formula  space group  system  functional  remark  result
N_O in amorphous In-Ga-Zn-O (In:Ga:Zn = 2:1:1)  -  -  r2SCAN  a learned potential made the glass; not checked against measurements, and a related check on crystals missed  standard deviation over sites of the transition level (+1/-1) 0.22 eV; standard deviation over sites of the transition level above valence band (+1/-1) 0.22 eV
boron–molybdenum neutral-atom pair in isolation  -  lowest state found, classical two-body scattering using the repulsive portion of V(R), COM collision energy  scalar-relativistic CCSD(T)  not checked against measurements  momentum-transfer cross section (at 100 eV) 2.35 Å²; momentum-transfer cross section (at 300 eV) 1.34 Å²; momentum-transfer cross section (at 1000 eV) 0.609 Å²; momentum-transfer cross section (at 3000 eV) 0.260 Å²
O vacancy close to the Ge(001)/GeO2 interface  -  2-coordinated site (all Ge) in amorphous GeO2, 1.5 Å away from interface 1  HSE06  one site in one model  net spin moment (charge state 0) 0.00 μB; shortest distance across the vacancy, Ge-Ge (charge state 0) 2.51 Å
hydroxylated monoclinic-phase HfO2 (-111), OH site density 2.3 per nm² terminal plus 2.3 per nm² bridging  -  reaction O-H* + O-Hf(NEtMe)3* → (O)2Hf(NEtMe)2* + HNEtMe (later ligand exchange; following O-H* + Hf(NEtMe)4 → O-Hf(NEtMe)3* + HNEtMe; the grafted Hf is bonded to two O of the surface), 1.31 nm² surface cell  r2SCAN+rVV10  not checked against measurements  reaction energy (to the separated products) 1.58 eV; reaction energy (to the separated products, at the best site found) 1.03 eV; reaction energy (to the adsorbed products, before desorption) 0.69 eV; desorption energy of the gaseous product 0.89 eV
interstitial O2 in a-InGaZnO4 (cooling rate 270 K/ps)  -  at a void-edge site hosting molecular O2 (S = 1) at q = 0, neither O coordinated to a metal  HSE06  a learned potential made the glass; not checked against measurements, and a related check on crystals missed; one site in one model; includes a lasting rearrangement of the glass  transition level below conduction band (0/-2) 0.80 eV; transition level below conduction band (0/-1) 0.71 eV; transition level below conduction band (-1/-2) 0.89 eV
S in place of one Ru atom 0.8 Å below the stepped Ru(10-15) surface  -  S relaxes off the site  rev-vdW-DF2  metastable, as the impurity lies lower away from the site  height of S above the clean surface's top atoms 0.32 Å; displacement of S from the lattice site 1.46 Å; distance from S to the nearest Ru 2.29 Å; Bader charge of S -0.45 e; largest displacement of a host atom 0.28 Å
3C-SiC  F-43m, no. 216  Si-site Zn (ZnSi), defects of charge -2 at 1 × 10²⁰ cm⁻³, no scattering by free electrons or holes  HSE06 (partly with r2SCAN force constants) + T-matrix and Boltzmann transport  the same calculation in r2SCAN missed its lab check on dopants that give free carriers; the defect's scattering is probably a little low; may not be converged in the phonon mesh  reduction of the lattice thermal conductivity at 300 K 54 %; added thermal resistivity at 300 K 2.2 m K/kW
monoclinic ZrO2  P21/c, no. 14  Zr-site Li (LiZr), most stable geometry for each charge state  HSE06  not checked against measurements  lowest principal value of the elastic dipole (positive if it expands the crystal) (charge -3, Fermi level at the valence band top) -1.8 eV; middle principal value of the elastic dipole (positive if it expands the crystal) (charge -3, Fermi level at the valence band top) 3.0 eV; highest principal value of the elastic dipole (positive if it expands the crystal) (charge -3, Fermi level at the valence band top) 13.7 eV
wurtzite AlN with Zn on 4.17% of the cation sites and O on 4.17% of the anion sites  -  stress-free, one quasi-random Al46Zn2N46O2 cell  r2SCAN+rVV10  -  longitudinal sound speed along c at open circuit 10.91 km/s
Sb in place of one Cu atom 1.2 Å below the Cu(110) surface  -  Sb relaxes off the site  rev-vdW-DF2  -  height of Sb above the clean surface's top atoms 1.24 Å; displacement of Sb from the lattice site 2.40 Å; distance from Sb to the nearest Cu 2.56 Å; Bader charge of Sb 0.05 e; largest displacement of a host atom 0.06 Å
the gas-phase reaction Hf(nBu)Cl3 → HfCl3 + nBu  -  -  PBE0-D3(BJ)  not checked against measurements  bond dissociation enthalpy at 298 K 298.0 kJ/mol; reaction entropy at 298 K and 1 bar 184 J/(mol K)
bixbyite In2O3  -  N-Al pair (NO–AlIn), charge +1, on the In site with 6 O at 2.13 to 2.23 Å, atom: N with 1 O at 1.60 Å, 1 Al at 1.93 Å and 2 In at 2.30 Å, part of the defect  PBEsol ΔSCF on r2SCAN geometries  such values missed their lab check  core-level N 1s binding-energy shift (relative to N on O's site at charge -1) 2.57 eV